{"formula": "AlTiLu₂O₆", "sg": "Fm-3m", "xc": "DFT-PBEsol", "volume [Å³ per atom]": 11}
{"formula": "MnSe", "sg": "Cmc2₁", "case": "-2% axial strain in the [010] direction", "observed": "unstrained MnSe (cubic, Fm-3m): density 5.59 g/cm³ (288 K)", "xc": "DFT-PBEsol", "lattice constant a [Å]": 4.084, "lattice constant b [Å]": 6.685, "lattice constant c [Å]": 6.723, "density [g/cm³]": 4.845, "mean distance to the nearest neighbour [Å]": 2.452, "shortest distance from Se to its first shell of neighbours [Å]": 2.452}
{"formula": "ordered Sn₀.₅Si₀.₅O₂", "sg": "P2₁", "xc": "RPBE", "hole mass (harmonic mean over directions) [m_e]": 4.667}
{"formula": "MoCrO₆", "case": "2D form", "xc": "DFT (r2SCAN)", "mean electron effective mass [electron masses]": 1.04}